DFT results

PW91 gives the (100) face of TiNbCu2 [P2/m] (9.6-Å-thick slab) an E_vac − EF of 3.82 eV.
PBE gives tungsten on the niobium site in NbAs [P-6m2] (1/18 substitution) a lattice constant a of 3.420 Å, a cell length c of 3.478 Å, an average distance from the dopant site to its 6 nearest neighbors of 2.608 Å and a ΔV/V (per-atom volumes) of -0.436 %.
r2SCAN predicts that the (100) face of ordered Ge0.5Si0.5O2 [Cmmm] (12.1-Å-thick slab) has a calculated lowest direct bandgap of 3.493 eV.
PBE gives Ga substituting for Zn in NaTl-type LiZn [Fd-3m] (1 in 16) a lattice constant a of 6.170 Å, an average distance from the dopant site to its 8 nearest neighbors of 2.682 Å and a ΔV/V (per-atom volumes) of 0.298 %.
LDA gives the (11-20) surface of GaAlSb2 [R3m] (6.5 Å film) (remark: doubtful: it includes the strain energy of another functional's geometry) an E_surf of 0.71 J/m2.
PBEsol gives the (010) face of PtPd5Si3 [Amm2] (16.7-Å-thick slab) an E_vac − EF of 4.79 eV.
PBE gives the (10-10) face of CaMgS2 [R-3m] (4.5-Å-thick slab) a conduction band minimum below the vacuum level of 2.81 eV.
r2SCAN predicts that InAuSb2 [P3m1] has a lattice constant a of 4.336 Å and a cell length c of 7.786 Å.
GW (G0W0@PBE) predicts that GaInO3 [R3c] has a calculated band gap of 3.16 eV. Measurements on GaInO3 (β-Ga2O3 type, C2/m) find a band gap of 3.3 eV (approximate).
r2SCAN+SOC gives the (010) surface of MoAg [P21/m] (8.2 Å film) (remark: doubtful: it includes the strain energy of another functional's geometry) an E_surf of 1.89 J/m2.
r2SCAN gives Hf2ZrW2N5 [Imm2] a ΔEf of -1.19 eV atom⁻¹.
PBE gives the (110) face of alpha-CuInSe2 (4.1-Å-thick slab) a conduction band minimum below the vacuum level of 3.86 eV. Measurements on CuInSe2 (chalcopyrite, I-42d) find an electron affinity of 4.6 eV (300 K).
r2SCAN+D3(BJ) predicts that a 2D sheet of TiSTe [P3m1] (thickness 1 layer) has a calculated band gap of 0.00 eV.
PBE predicts that a neutral silicon-site vacancy (site 2 of 5) in ordered Ge0.5Si2.5N4 [Pm] (supercell size: 28 atoms, reference: pure elements) has a defect formation energy of 11.20 eV.
PBE gives TiSnO4 [P2_1/c] (remark: doubtful: the cell and its end members may not have kept one structure) a ΔH_mix relative to SnO2 (Pa-3) and TiO2 (Pa-3) of 6.271 meV atom⁻¹.
PBEsol predicts that the (10-10) surface of delta′-NbN [P63/mmc] (7.7 Å film) has an E_surf of 2.52 J/m2.
HSE06 gives zinc-blende AlN a calculated band gap of 4.55 eV. In experiments on it, the band gap is 5.34 eV (zinc blende, indirect).
Stillinger-Weber (force field) gives Zn4S3Se [Amm2] a mean atomic volume of 20.8 Å³/atom.
r2SCAN predicts that the (100) face of TaAs2 [C2/m] (12.2-Å-thick slab) has a mean distance to the closest neighbouring atom of 2.607 Å, a z_max − z_min of the slab's atomic positions of 10.81 Å and a minimum distance between any two atoms of 2.502 Å.
r2SCAN gives a neutral aluminum self-interstitial in Al [Fm-3m] (27 atoms/cell) (remark: doubtful: the k-mesh, or the interpolation on it, may be too coarse) a DOS near EF (about ±0.4 eV) of 0.440 states/eV per atom.
PBEsol gives a neutral selenium-site vacancy (site 1 of 2) in ordered PbSe0.8Te0.2 [C2/m] (30 atoms/cell) an average nearest-neighbor outward relaxation at the defect site of -0.094 Å and a displacement d_max of the most displaced host atom of 0.142 Å.
PBE predicts that 2H-CuInO2 has a lattice constant a of 3.344 Å and a cell length c of 11.65 Å.
LDA predicts that the (11-20) face of Sc2Al [P6_3/mmc] (7.3-Å-thick slab) has a DOS near EF (about ±0.2 eV) of 1.362 states/eV per atom.
PET-OMAD-S (machine-learned potential) predicts that Ga3AlP4 [Amm2] has a mean atomic volume of 20.2 Å³/atom.